Na2SiO3 (sodium metasilicate) (Cc); r²SCAN; magnetic moment 0.00 μB/atom